formula, case, method, remark, nuclear quadrupole interaction constant C_Q(¹¹⁵In) [MHz]
low-density amorphous structure of InGaZnO4 at 5.53 grams per cubic centimetre, "In atom (bonded to 6 O; 2.85 Å from the defect) at interstitial H (charge -1; as a hydroxyl; nearest metals Ga at 2.4 Å, Ga at 2.5 Å, Zn at 2.5 Å, Zn at 2.7 Å and In at 2.9 Å)", HSE06 on r2SCAN geometries, "such values missed their lab check, which had only other elements; a learned potential made the glass; metals trap two of the electrons, and in HSE06 such forms are almost never as stable as charge +1; includes a lasting rearrangement of the glass", -169